- NiAl(110)-supported Co_5 cluster (bare support), unreacted adsorbed state: r2SCAN+rVV10 (remark: this method missed its lab check) energy of the heaped or upright form less the flat-lying form 0.33 eV
- amorphous HfO$_2$ film surface with an areal OH density of 6.7/nm², H2O adsorbed on a full inhibitor layer of trimethoxy(propyl)silane (bound by Si(nPr)(OMe)3 + H* → SiC5H13O2* + CH4O; 2.5 per nm²), 1.19 nm² supercell: transition-state theory on HSE06-D3(BJ)//r2SCAN+rVV10 (remark: r2SCAN+rVV10 missed its lab check on layers' densities and losses; one patch of a glass that a learned potential made) Arrhenius activation energy of molecular desorption (250 °C) 0.47 eV, log10 of the rate constant of molecular desorption in s⁻¹ (150 °C) 10.5, log10 of the rate constant of molecular desorption in s⁻¹ (250 °C) 11.6, log10 of the rate constant of molecular desorption in s⁻¹ (350 °C) 12.3, log10 of the rate constant of molecular desorption in s⁻¹ (450 °C) 12.8
- amorphous TiO$_2$ film surface with an areal OH density of 4.1/nm², MoCl5 adsorbed on a full inhibitor layer of acetylacetone (enol) (bound by Hacac + OH* → C5H7O2* + H2O; 2.0 per nm²), less one molecule per cell,, 1.46 nm² supercell: r2SCAN+rVV10 (remark: not checked against measurements; one patch of a glass that a learned potential made) molecular adsorption energy (negative if bound) -1.20 eV
- substitutional N at a site 2.3 Å below the Ru(10-11) surface, nitrogen relaxes away from the ideal site: BEEF-vdW on rescaled rev-vdW-DF2 geometries (remark: the same calculation in rev-vdW-DF2 missed its lab check on pure metals) substitution energy (N taken from gaseous NH3 minus 3/2 H2, Ru returned to solid Ru) 3.76 eV, segregation energy (from the like site 4.4 Å deep, negative if this site is favored) -0.41 eV
- a-InGaZnO$_4$ (cooling rate 270 K/ps), O atom (neighbours Zn at 1.93 Å (which has 4 O), Zn at 1.97 Å (3 O), In at 2.01 Å (4 O); 2.52 Å from the defect) at an O vacancy holding one H (charge -1; as H on metal; the missing O was bonded to 2 In, 1 Ga and 1 Zn; nearest metals Zn at 1.8 Å, In at 1.8 Å, Ga at 1.9 Å, In at 2.7 Å and Ga at 3.3 Å): HSE06 on r2SCAN geometries (remark: such values missed their lab check; a learned potential made the glass; it may ionize in a larger cell; metals trap two of the electrons, and in HSE06 such forms are almost never as stable as charge +1; includes a lasting rearrangement of the glass; the sign means little, as η is near 1) quadrupole coupling C_Q of ¹⁷O 4.86 MHz, field-gradient asymmetry η 0.94
- bare Cu(111) surface, reaction Co(CO)3(NO) → Co(CO)2(NO)* + CO*, 0.88 nm² supercell, gas pressure 10 Pa: transition-state theory on r2SCAN+rVV10 (remark: this method missed its lab check on sticking probabilities; the product can fall back, so it assumes a further step that takes 1 s) log10 of the net rate per site in s⁻¹, ignoring competing reactions (150 °C) 4.3, log10 of the net rate per site in s⁻¹, ignoring competing reactions (250 °C) 2.9, log10 of the net rate per site in s⁻¹, ignoring competing reactions (350 °C) 0.4, log10 of the net rate per site in s⁻¹, ignoring competing reactions (450 °C) -1.4
- Y4C5 (space group Pbam), r2SCAN structure, axes c < a < b: DFT (r2SCAN) ballistic conductance per area (across the (001) plane) 0.395 ×10¹⁵ S/m², ballistic conductance per area (across the (100) plane) 0.292 ×10¹⁵ S/m², ballistic conductance per area (across the (010) plane) 0.311 ×10¹⁵ S/m², ballistic conductance per area (across the (110) plane) 0.313 ×10¹⁵ S/m², ballistic conductance per area (across the (101) plane) 0.392 ×10¹⁵ S/m², ballistic conductance per area (across the (011) plane) 0.398 ×10¹⁵ S/m²
- bare Mo(110) surface, reaction [C5H14NSi]* + Mo(MeCp)(CO)2(NO) → MeCp* + [C5H14NSi]Mo(CO)2(NO)* (Mo(MeCp)(CO)2(NO) = dicarbonyl(methylcyclopentadienyl)(nitrosyl)molybdenum) at a full inhibitor layer of (dimethylamino)trimethylsilane (bound by SiMe3(NMe2) → SiC5H14N* + ½ H2; 2.0 per nm²), 1.54 nm² supercell: r2SCAN+rVV10 (remark: not checked against measurements; from a constrained structure, not a true saddle) transition-state energy (relative to the separated reactants) 1.75 eV, activation barrier (from the adsorbed state) 2.28 eV
- amorphous SiO$_2$ film surface with an areal OH density of 4.1/nm², reaction O-H* + HfCl4 → O-HfCl3* + HCl at a full inhibitor layer of butanoic acid (bound by nPrCOOH + OH* → C4H7O2* + H2O; 3.4 per nm²), 1.45 nm² supercell: r2SCAN+rVV10 (remark: not checked against measurements; from a constrained structure, not a true saddle; one patch of a glass that a learned potential made; the slab has a lower form) transition-state energy (relative to the separated reactants) 0.33 eV, activation barrier (from the adsorbed state) 1.98 eV, shift of the transition-state energy by the inhibitor (inhibited less uninhibited surface, each at its best site) 1.06 eV
- gaseous Ge(SiH3)4, name: tetrakis(silyl)germane: ωB97M-V without VV10//ωB97X-D3(BJ) (remark: not checked against measurements) mean static electronic polarizability 23.6 Å³
- gas-phase dissociative electron attachment e⁻ + Hmmp → CH3OCHC(CH3)2OH + H⁻, parent molecule: 1-methoxy-2-methyl-2-propanol: B2GP-PLYP-D3(BJ)//ωB97X-D3(BJ) (remark: not checked against measurements) thermochemical threshold energy at 0 K 3.49 eV
- gas-phase reaction Al(CH3CH(CH2)CH3)2(hfac) → Al(CH3CH(CH2)CH3)(CH3CHCH2)(hfac) + CH3, hfac: hexafluoroacetylacetonate: r2SCAN+rVV10//PBE0-D3(BJ) (remark: not checked against measurements) reaction enthalpy at 298 K 237.7 kJ/mol
- N/θ-CuAl$_2$(001) adlayer system with atomic N on the Al termination, surface cell area 1.46 nm²: rev-vdW-DF2 work function (0.7 per nm²) 4.17 eV, mean Bader charge per adsorbate (0.7 per nm²) -2.30 e
- V_O near the orthorhombic Hf$_{0.5}$Zr$_{0.5}$O$_2$(100)/amorphous SiO$_2$ interface, 1.8 Å into the orthorhombic Hf0.5Zr0.5O2 from interface 1, total charge +1, reaction: H in the O vacancy → the vacancy + H on a nearby anion: DFT (r2SCAN) (remark: one path at one site in one model; not checked against measurements) forward barrier 3.06 eV, reverse barrier 0.28 eV, reaction energy (final less initial state) 2.78 eV
- V_O–F complex near the a-HfO$_2$/a-SiO$_2$ interface, z = 0.3 Å into amorphous HfO$_2$, with z = 0 at interface 1: DFT (r2SCAN) (remark: one site in one model; a lower structure may be missing; its depth differs with its charge; not checked against measurements) binding energy (positive if bound) relative to a free F atom (Fermi level at the VBM of amorphous HfO2) 3.99 eV, binding energy (positive if bound) relative to a free F atom (Fermi level at mid-gap of amorphous HfO2) 6.21 eV
- NbN (space group P-6m2), Al migration by the vacancy mechanism, on Nb's site, paired with a vacancy of Nb: RPBE on r2SCAN geometries (remark: not checked against measurements; activation energies built on it missed their lab check) migration barrier (within the (001) plane) 2.62 eV, upper bound on the migration barrier (in all three dimensions) 3.36 eV, top of the highest hop in which the guest moves (above the lowest guest-vacancy pair) 0.96 eV
- InAs (F-43m) with Mg replacing 3.7% of the In atoms (6.6×10²⁰ cm⁻³), neutral dopant repeated periodically, cell clamped at the dopant-free r2SCAN+rVV10 lattice, SO coupling ignored: LAK on r2SCAN geometries (remark: not checked against measurements) number of free holes per dopant 1
- Cl-capped silicon (100)-(2×1) surface, one Cl on each atom of the dimers, reaction Ge2H6 → GeH2(GeH3)* + H* (opening one of the surface's Si-Si bonds), 1.18 nm² supercell, gas pressure 10 Pa: transition-state theory on r2SCAN+rVV10 (remark: this method missed its lab check on sticking probabilities; a lower path may exist; the product can fall back, so it assumes a further step that takes 1 s; with estimated vibrations) log10 of the net rate per site in s⁻¹, ignoring competing reactions (150 °C) -23.2, log10 of the net rate per site in s⁻¹, ignoring competing reactions (250 °C) -18.9, log10 of the net rate per site in s⁻¹, ignoring competing reactions (350 °C) -17.6, log10 of the net rate per site in s⁻¹, ignoring competing reactions (450 °C) -17.0
- amorphous ternary oxide containing indium and zinc in a mole ratio of 1 to 3, O atom (neighbours Zn at 1.87 Å (which has 4 O), Zn at 1.96 Å (4 O), In at 2.03 Å (5 O)), defect-free, melt-quenched sample 3, broadened by 1 eV, energy scale aligned to the experimental peak of ZnO: r2SCAN with a full core hole (remark: not checked against measurements; a learned potential made the glass) peak cross-section of the O K-edge absorption (1st of 3 peaks) 0.79 Mb, peak cross-section of the O K-edge absorption (2nd of 3 peaks) 0.72 Mb, peak cross-section of the O K-edge absorption (3rd of 3 peaks) 0.51 Mb
- amorphous Al$_2$O$_3$ film surface with an areal OH density of 7.2/nm², reaction O-H* + MoO2Cl2 → O-MoO2Cl* + HCl at a full inhibitor layer of butyl(dimethylamino)dimethylsilane (bound by SiMe2(nBu)(NMe2) + H* → SiC6H15* + C2H7N; 2.7 per nm²), less one molecule per cell,, 1.11 nm² supercell: r2SCAN+rVV10 (remark: one patch of a glass that a learned potential made; the reference layer relaxed to a lower form; the slab has a lower form) reacting H-Cl distance at the transition state 1.46 Å, reacting Mo-O distance at the transition state 1.93 Å, reacting O-H distance at the transition state 1.32 Å, reacting Mo-Cl distance at the transition state 2.92 Å
- gaseous GaF⁺, doublet, cation of: gallium monofluoride: ωB97X-D3(BJ) zero-point energy 0.045 eV, harmonic wavenumber 730 cm-1
- HBr adsorbed on the clean Ir(111) surface, 0.98 intact molecules per nm²: r2SCAN+rVV10 (remark: at best metastable, as a reacted form is lower in r2SCAN+rVV10) deformation energy of the surface 0.04 eV, deformation energy of the adsorbate 0.00 eV, interaction energy of the deformed adsorbate and surface -0.51 eV, nonlocal dispersion term of the adsorption energy -0.24 eV, zero-point energy change on adsorption 0.02 eV, highest harmonic wavenumber of the adsorbate 2470 cm-1
- bare Co(0001), ordered monolayer of the phosphonic acid C12H27O3P (R-PO(OH)2 → RPO3H* + ½ H2, R = dodecyl), 3.17 molecules per nm², 1 per cell: optB88-vdW on rev-vdW-DF2 geometries (remark: not checked against measurements) reaction energy per molecule (from the uncoated surface and the gas, negative if favourable) -3.09 eV
- monoclinic ZrO$_2$, chlorine incorporated on the oxygen sublattice (Cl$_{\mathrm{O}}$), charge +2, spin 1/2, on the O site with 3 Zr at a mean 2.09 Å, about C1 symmetry, nucleus: Zr with 6 O at 2.02 to 2.33 Å and 1 Cl at 2.45 Å, 2.33 Å from the atom with the most spin: DD-PBE0 on HSE06 geometries (remark: this charge is never the stable one; the sign means little, as η is near 1) quadrupole coupling eQVzz/h of ⁹¹Zr 29.0 MHz
- the reaction CHCHCHCHCC* → CCHCHCHCC* + H* on Mo/N-terminated β-Mo2N(001): RPBE//rev-vdW-DF2 (remark: not checked against measurements) reaction energy (each species adsorbed separately) -0.28 eV
- gaseous SiHMe2⁺, singlet, cation of: hydridodimethylsilicon: ωB97X-D3(BJ) Hirshfeld charge on the Si atom 0.75 e, Hirshfeld charge on the lone H on the central Si 0.00 e, Hirshfeld charge on each methyl ligand 0.12 e
- beta-Ga$_2$O$_3$ (space group C2/m, no. 12), carbon–vacancy complex (C$_{\mathrm{O}}$–Va$_{\mathrm{O}}$), charge +1, spin 1/2, on the O site with 3 Ga at a mean 1.91 Å and the O site with 4 Ga at a mean 2.01 Å, about Cs symmetry, nucleus: Ga with 3 O at 1.87 to 1.89 Å and 1 C at 1.94 Å, 1.94 Å from the atom with the most spin: hybrid DFT (HSE06) (remark: this charge is never the stable one; the isotropic part lacks core polarization) principal ⁶⁹Ga hyperfine value (smallest in size) -93.4 MHz, principal ⁶⁹Ga hyperfine value (middle in size) -125 MHz, principal ⁶⁹Ga hyperfine value (largest in size) -128 MHz
- Au2Pb (space group Fd-3m), r2SCAN structure: hybrid DFT (HSE06) ballistic conductance per area (across the (001) plane) 0.257 ×10¹⁵ S/m², ballistic conductance per area (across the (110) plane) 0.267 ×10¹⁵ S/m², ballistic conductance per area (across the (111) plane) 0.264 ×10¹⁵ S/m²
- the Si adatom on Si-terminated ThSi2-type LaSi2(101), top atoms shifted to the lowest form found in the cut's own cell: DFT (r2SCAN) (remark: not checked against measurements; a lower path may exist) Vineyard attempt frequency (along [010]) 11 THz, magnitude of the saddle's imaginary frequency (along [010]) 2.7 THz
- amorphous mixed oxide of indium, gallium and zinc in the atomic proportions 3:1:1, O atom (bonded to 2 In, 1 Ga and 1 Zn; 3.55 Å from the defect) at an O vacancy holding one H (charge +1; as H on metal; the missing O was bonded to 3 In; nearest metals In at 2.1 Å, In at 2.1 Å, In at 2.1 Å, Ga at 3.5 Å and In at 3.8 Å): DFT (r2SCAN) (remark: such values missed their lab check; a learned potential made the glass) quadrupole coupling C_Q of ¹⁷O 2.67 MHz, field-gradient asymmetry η 0.41
- amorphous ternary oxide containing gallium and zinc in a mole ratio of 1 to 5, Zn atom (bonded to 4 O; 3.77 Å from the defect) at interstitial H (charge -1; as a hydroxyl; nearest metals Zn at 2.5 Å, Zn at 2.5 Å, Zn at 2.6 Å, Zn at 2.6 Å and Zn at 3.1 Å): HSE06 on r2SCAN geometries (remark: such values missed their lab check; a learned potential made the glass; metals trap two of the electrons, and in HSE06 such forms are almost never as stable as charge +1; includes a lasting rearrangement of the glass) quadrupole coupling C_Q of ⁶⁷Zn 9.3 MHz
- 4H-SiC (space group P6$_3$mc, no. 186), iron incorporated on the carbon sublattice (Fe$_{\mathrm{C}}$), at the 2a Wyckoff position, CN = 4 (Si), d$_{avg}$ = 1.89 Å, Δμ$_i$ = 0 for all exchanged species, referenced to the pure elements: hybrid DFT (HSE06) (remark: a hybrid suits this metal reservoir poorly; not checked against measurements) formation energy with Fermi level in mid gap 5.67 eV, most stable charge with Fermi level in mid gap 1 e, formation energy with Fermi level at valence band top (charge +3) 2.61 eV, formation energy with Fermi level at valence band top (charge +2) 2.96 eV, formation energy with Fermi level at valence band top (charge +1) 4.10 eV, formation energy with Fermi level at valence band top (charge 0) 5.99 eV